DFT results

Task: estimate the ωB97M-V//PBE0-D3(BJ) result for the gas-phase reaction Si(allyl)(OMe)3 → Si(OMe)3 + allyl (remark: not checked against measurements).
Answer: reaction enthalpy for bond cleavage at 298 K 345.6 kJ mol⁻¹, reaction Gibbs energy, Δ_rG, at T = 298 K and p = 1 bar 292 kJ mol⁻¹, reaction Gibbs energy, Δ_rG, at T = 500 K and p = 1 bar 254 kJ mol⁻¹ and reaction Gibbs energy, Δ_rG, at T = 700 K and p = 1 bar 216 kJ mol⁻¹

Q: What does PBE0-D3(BJ) give for the gas-phase reaction ScPhCl2 → ScCl2 + Ph (remark: not checked against measurements)?
A: The reaction enthalpy for bond cleavage at 298 K is 322.1 kJ mol⁻¹ and the entropy change of the reaction at 298 K and 1 bar is 156 J/(mol K).

Q: What does ωB97M-V//PBE0-D3(BJ) give for the gas-phase reaction TeMeEt → TeMe + Et (remark: spin-orbit coupling is treated only roughly)?
A: The reaction enthalpy for bond cleavage at 298 K is 206.8 kJ mol⁻¹, the reaction Gibbs energy, Δ_rG, at T = 298 K and p = 1 bar is 157 kJ mol⁻¹, the reaction Gibbs energy, Δ_rG, at T = 500 K and p = 1 bar is 123 kJ mol⁻¹ and the reaction Gibbs energy, Δ_rG, at T = 700 K and p = 1 bar is 88 kJ mol⁻¹.

Q: What does r2SCAN-D4//PBE0-D3(BJ) give for the gas-phase reaction MoO3 → MoO2 + O (remark: not checked against measurements)?
A: The reaction enthalpy for bond cleavage at 298 K is 593.5 kJ mol⁻¹.

Task: estimate the ωB97M-V//PBE0-D3(BJ) result for the gas-phase reaction SnCl2(NH3) → SnCl2 + NH3 (remark: not checked against measurements).
Answer: reaction enthalpy for bond cleavage at 298 K 89.4 kJ mol⁻¹, reaction Gibbs energy, Δ_rG, at T = 298 K and p = 1 bar 50 kJ mol⁻¹, reaction Gibbs energy, Δ_rG, at T = 500 K and p = 1 bar 23 kJ mol⁻¹ and reaction Gibbs energy, Δ_rG, at T = 700 K and p = 1 bar -4 kJ mol⁻¹

Task: estimate the CCSD(T)//PBE0-D3(BJ) result for the gas-phase reaction AlBr3(C2H4) → AlBr3 + C2H4.
Answer: reaction enthalpy for bond cleavage at 298 K 46.5 kJ mol⁻¹

Q: What does PBE0-D3(BJ) give for the gas-phase reaction Pt(EtCp)Me3 → PtMe3 + EtCp (remark: not checked against measurements)?
A: The reaction enthalpy for bond cleavage at 298 K is 293.9 kJ mol⁻¹ and the entropy change of the reaction at 298 K and 1 bar is 225 J/(mol K).

Q: What does ωB97M-V//PBE0-D3(BJ) give for the gas-phase reaction CuI2 → CuI + I (remark: spin-orbit coupling is treated only roughly)?
A: The reaction enthalpy for bond cleavage at 298 K is 138.0 kJ mol⁻¹, the reaction Gibbs energy, Δ_rG, at T = 298 K and p = 1 bar is 102 kJ mol⁻¹, the reaction Gibbs energy, Δ_rG, at T = 500 K and p = 1 bar is 76 kJ mol⁻¹ and the reaction Gibbs energy, Δ_rG, at T = 700 K and p = 1 bar is 50 kJ mol⁻¹.

Q: What does ωB97M-V//PBE0-D3(BJ) in PySCF give for the gas-phase reaction ZnMe2(PH3) → ZnMe2 + PH3 (remark: not checked against measurements; a ligand is only loosely held)?
A: The reaction enthalpy for bond cleavage at 298 K is 7.7 kJ mol⁻¹.

Q: What does ωB97M-V//PBE0-D3(BJ) give for the gas-phase reaction Ni(CO)3 → Ni(CO)2 + CO (remark: this method missed its lab check)?
A: The reaction enthalpy for bond cleavage at 298 K is 125.1 kJ mol⁻¹, the reaction Gibbs energy, Δ_rG, at T = 298 K and p = 1 bar is 80 kJ mol⁻¹, the reaction Gibbs energy, Δ_rG, at T = 500 K and p = 1 bar is 48 kJ mol⁻¹ and the reaction Gibbs energy, Δ_rG, at T = 700 K and p = 1 bar is 17 kJ mol⁻¹.

Task: estimate the CCSD(T)//PBE0-D3(BJ) result for the gas-phase reaction La(OMe)3 → La(OMe)2 + OMe (remark: not checked against measurements).
Answer: reaction enthalpy for bond cleavage at 298 K 445.4 kJ mol⁻¹

Task: estimate the CCSD(T)//PBE0-D3(BJ) result for the gas-phase reaction Rh(EtCp)(chd) → Rh(chd) + EtCp (chd: 1,3-cyclohexadiene) (remark: not checked against measurements; a structure keeps a stray imaginary mode).
Answer: reaction enthalpy for bond cleavage at 298 K 474.5 kJ mol⁻¹

Task: estimate the ωB97M(2)//PBE0-D3(BJ) result for the gas-phase reaction Zr(tBu)Cl3 → ZrCl3 + tBu (remark: not checked against measurements).
Answer: reaction enthalpy for bond cleavage at 298 K 258.5 kJ mol⁻¹

Q: What does r2SCAN-D4//PBE0-D3(BJ) give for the gas-phase reaction Sn(NH2)4 → Sn(NH2)3 + NH2 (remark: not checked against measurements)?
A: The reaction enthalpy for bond cleavage at 298 K is 273.3 kJ mol⁻¹.

Task: estimate the ωB97M(2)//PBE0-D3(BJ) result for the gas-phase reaction HfCl(OMe)3 → HfCl(OMe)2 + OMe (remark: not checked against measurements).
Answer: reaction enthalpy for bond cleavage at 298 K 495.1 kJ mol⁻¹

Q: What does ωB97M(2)//PBE0-D3(BJ) give for the gas-phase reaction Ti(MeCp)(NEt2)3 → Ti(MeCp)(NEt2)2 + NEt2 (remark: not checked against measurements)?
A: The reaction enthalpy for bond cleavage at 298 K is 280.0 kJ mol⁻¹.

Q: What does ωB97M-V//PBE0-D3(BJ) give for the gas-phase reaction BF3(NH3) → BF3 + NH3 (remark: this method missed its lab check)?
A: The reaction enthalpy for bond cleavage at 298 K is 84.3 kJ mol⁻¹, the reaction Gibbs energy, Δ_rG, at T = 298 K and p = 1 bar is 41 kJ mol⁻¹, the reaction Gibbs energy, Δ_rG, at T = 500 K and p = 1 bar is 11 kJ mol⁻¹ and the reaction Gibbs energy, Δ_rG, at T = 700 K and p = 1 bar is -18 kJ mol⁻¹.

Q: What does PBE0-D3(BJ) give for the gas-phase reaction Sr(dmap)2 → Sr(dmap) + dmap (dmap: 1-dimethylamino-2-propoxo) (remark: not checked against measurements)?
A: The reaction enthalpy for bond cleavage at 298 K is 404.9 kJ mol⁻¹ and the entropy change of the reaction at 298 K and 1 bar is 218 J/(mol K).

Task: estimate the r2SCAN-D4//PBE0-D3(BJ) result for the gas-phase reaction WCl5(OH) → WCl4(OH) + Cl.
Answer: reaction enthalpy for bond cleavage at 298 K 238.5 kJ mol⁻¹

Task: estimate the PBE0-D3(BJ) result for the gas-phase reaction RuCp(SiH3)(CO)2 → RuCp(SiH3)(CO) + CO (remark: this method missed its lab check).
Answer: reaction enthalpy for bond cleavage at 298 K 204.0 kJ mol⁻¹ and entropy change of the reaction at 298 K and 1 bar 158 J/(mol K)

Task: estimate the ωB97M(2)//PBE0-D3(BJ) result for the gas-phase reaction AlF3(py) → AlF3 + pyridine (py: pyridine) (remark: this method missed its lab check).
Answer: reaction enthalpy for bond cleavage at 298 K 178.7 kJ mol⁻¹

Q: What does CCSD(T)//PBE0-D3(BJ) give for the gas-phase reaction SiCl3(NHiPr) → SiCl3 + NHiPr (remark: not checked against measurements)?
A: The reaction enthalpy for bond cleavage at 298 K is 443.3 kJ mol⁻¹.

Q: What does PBE0-D3(BJ) give for the gas-phase reaction MoBr4 → MoBr3 + Br?
A: The reaction enthalpy for bond cleavage at 298 K is 278.6 kJ mol⁻¹ and the entropy change of the reaction at 298 K and 1 bar is 142 J/(mol K).

Q: What does PBE0-D3(BJ) give for the gas-phase reaction GeCl3(NMe2) → GeCl3 + NMe2 (remark: not checked against measurements)?
A: The reaction enthalpy for bond cleavage at 298 K is 284.5 kJ mol⁻¹ and the entropy change of the reaction at 298 K and 1 bar is 190 J/(mol K).

Task: estimate the ωB97M(2)//PBE0-D3(BJ) result for the gas-phase reaction SbMe2(NiPr2) → SbMe2 + NiPr2 (remark: not checked against measurements).
Answer: reaction enthalpy for bond cleavage at 298 K 224.1 kJ mol⁻¹

Q: What does ωB97M-V//PBE0-D3(BJ) give for the gas-phase reaction TaCl4(OAc) → TaCl4 + OAc (remark: not checked against measurements)?
A: The reaction enthalpy for bond cleavage at 298 K is 412.8 kJ mol⁻¹, the reaction Gibbs energy, Δ_rG, at T = 298 K and p = 1 bar is 354 kJ mol⁻¹, the reaction Gibbs energy, Δ_rG, at T = 500 K and p = 1 bar is 313 kJ mol⁻¹ and the reaction Gibbs energy, Δ_rG, at T = 700 K and p = 1 bar is 274 kJ mol⁻¹.

Task: estimate the ωB97M(2)//PBE0-D3(BJ) result for the gas-phase reaction Ru(PhEt)(dmbd) → Ru(dmbd) + PhEt (PhEt: ethylbenzene, dmbd: 2,3-dimethylbutadiene) (remark: not checked against measurements; far from the other functionals).
Answer: reaction enthalpy for bond cleavage at 298 K 361.7 kJ mol⁻¹

Q: What does PBE0-D3(BJ) give for the gas-phase reaction TiCp2H2 → TiCp2H + H (remark: not checked against measurements)?
A: The reaction enthalpy for bond cleavage at 298 K is 210.4 kJ mol⁻¹ and the entropy change of the reaction at 298 K and 1 bar is 118 J/(mol K).

Q: What does PBE0-D3(BJ) give for the gas-phase reaction PbH4 → PbH3 + H?
A: The reaction enthalpy for bond cleavage at 298 K is 269.4 kJ mol⁻¹ and the entropy change of the reaction at 298 K and 1 bar is 126 J/(mol K).

Q: What does CCSD(T)//PBE0-D3(BJ) give for the gas-phase reaction PH2(NH2) → PH2 + NH2 (remark: not checked against measurements)?
A: The reaction enthalpy for bond cleavage at 298 K is 311.6 kJ mol⁻¹.

Q: What does PBE0-D3(BJ) give for the gas-phase reaction SeCl(SMe) → SeCl + SMe (remark: not checked against measurements)?
A: The reaction enthalpy for bond cleavage at 298 K is 241.8 kJ mol⁻¹ and the entropy change of the reaction at 298 K and 1 bar is 142 J/(mol K).

Task: estimate the ωB97M-V//PBE0-D3(BJ) result for the gas-phase reaction In(NMe2)(OiPr)2 → In(OiPr)2 + NMe2 (remark: not checked against measurements).
Answer: reaction enthalpy for bond cleavage at 298 K 226.7 kJ mol⁻¹, reaction Gibbs energy, Δ_rG, at T = 298 K and p = 1 bar 173 kJ mol⁻¹, reaction Gibbs energy, Δ_rG, at T = 500 K and p = 1 bar 136 kJ mol⁻¹ and reaction Gibbs energy, Δ_rG, at T = 700 K and p = 1 bar 98 kJ mol⁻¹